DFT results

With optB88-vdW on rev-vdW-DF2 geometries, we obtain for an ordered monolayer of the phosphonic acid C12H11O3P (R-PO(OH)2 → RPO3H* + ½ H2, R = biphenyl-4-yl) on pristine (111) facet of Rh (4.02 molecules per nm², 2 per cell) (remark: this kind of calculation missed its lab check; such changes were mostly too negative; noisy by about 0.05 eV) a work-function modification Δϕ due to the coating of -1.65 eV.
Calculations on an ordered monolayer of the phosphonic acid C10H6F17O3P (R-PO(OH)2 → RPO3* + H2, R = 1H,1H,2H,2H-perfluorodecyl) on bare Pt(111) (3.75 molecules per nm², 1 per cell) with rev-vdW-DF2 (remark: this kind of calculation missed its lab check; such changes were mostly too negative) yield a work-function modification Δϕ due to the coating of 0.59 eV.
Calculations on an ordered monolayer of the alcohol C10H5F17O (R-OH → RO* + H*, R = 1H,1H,2H,2H-perfluorodecyl, H* on a surface anion) on bare rutile TiO2(110) (2.61 molecules per nm², 1 per cell) with r2SCAN+rVV10 on rev-vdW-DF2 geometries (remark: this kind of calculation missed its lab check; sensitive to the slab's thickness; such changes were mostly too negative) yield a vacuum level shift ΔE_vac on coating, excluding band bending of -0.47 eV.
With BEEF-vdW on rev-vdW-DF2 geometries, we obtain for an ordered monolayer of the carboxylic acid C3H6O2 (R-COOH → RCOO* + H*, R = ethyl, H* on a surface anion) on pristine (10-10) surface of wurtzite ZnO (3.98 molecules per nm², 2 per cell) (remark: this kind of calculation missed its lab check; such changes were mostly too negative) a vacuum level shift ΔE_vac on coating, excluding band bending of -0.52 eV.
With BEEF-vdW on rev-vdW-DF2 geometries, we obtain for an ordered monolayer of the carboxylic acid C9H18O2 (R-COOH → RCOO* + H*, R = octyl, H* on a surface anion) on bare rutile GeO2(110) (2.8 molecules per nm², 1 per cell) (remark: this kind of calculation missed its lab check; sensitive to the slab's thickness; such changes were mostly too negative) a vacuum level shift ΔE_vac on coating, excluding band bending of -2.54 eV.
Calculations on an ordered monolayer of the carboxylic acid C13H26O2 (R-COOH → RCOO* + ½ H2, R = dodecyl) on pristine (110) facet of Cu (4.46 molecules per nm², 2 per cell) with BEEF-vdW on rev-vdW-DF2 geometries (remark: this kind of calculation missed its lab check; such changes were mostly too negative; a thicker slab binds a little more weakly) yield a work-function modification Δϕ due to the coating of -0.30 eV.
Calculations on an ordered monolayer of the carboxylic acid C7H5F9O2 (R-COOH → RCOO* + ½ H2, R = 1H,1H,2H,2H-perfluorohexyl) on bare Ag(111) (2.78 molecules per nm², 1 per cell) with rev-vdW-DF2 (remark: this kind of calculation missed its lab check; such changes were mostly too negative) yield a work-function modification Δϕ due to the coating of 1.18 eV.
Calculations on an ordered monolayer of the phosphonic acid C11H23O3P (R-PO(OH)2 → RPO3H* + H*, R = undec-10-enyl, H* on a surface anion) on unfunctionalized GaN(10-10) (4.06 molecules per nm², 2 per cell) with r2SCAN+rVV10 on rev-vdW-DF2 geometries (remark: this kind of calculation missed its lab check; such changes were mostly too negative; protons moved, so the layer isn't quite the equation's product) yield a vacuum level shift ΔE_vac on coating, excluding band bending of 0.87 eV.
With BEEF-vdW on rev-vdW-DF2 geometries, we obtain for an ordered monolayer of the thiol C12H10S (R-SH → RS* + ½ H2, R = biphenyl-4-yl) on bare Ir(111) (3.93 molecules per nm², 2 per cell) (remark: this kind of calculation missed its lab check; such changes were mostly too negative) a work-function modification Δϕ due to the coating of -1.82 eV.
With optB88-vdW on rev-vdW-DF2 geometries, we obtain for an ordered monolayer of the carboxylic acid C13H26O2 (R-COOH → RCOO* + ½ H2, R = dodecyl) on unfunctionalized RuAl(110) (5.32 molecules per nm², 2 per cell) (remark: this kind of calculation missed its lab check; r2SCAN+rVV10's magnetism here may be an artefact; such changes were mostly too negative; noisy by about 0.05 eV) a work-function modification Δϕ due to the coating of -1.38 eV.
Calculations on an ordered monolayer of the phosphonic acid C11H23O3P (R-PO(OH)2 → RPO3H* + ½ H2, R = undec-10-enyl) on bare Al(111) (3.63 molecules per nm², 1 per cell) with optB88-vdW on rev-vdW-DF2 geometries (remark: this kind of calculation missed its lab check; such changes were mostly too negative; noisy by about 0.05 eV; a thicker slab binds a little more weakly) yield a work-function modification Δϕ due to the coating of -1.48 eV.
With optB88-vdW on rev-vdW-DF2 geometries, we obtain for an ordered monolayer of the sulfonic acid C12H26O3S (R-SO3H → RSO3* + ½ H2, R = dodecyl) on bare Ta(110) (5.21 molecules per nm², 2 per cell) (remark: this kind of calculation missed its lab check; such changes were mostly too negative; noisy by about 0.05 eV; its size may be too small, as electrons may leak into the layer) a work-function modification Δϕ due to the coating of -3.08 eV.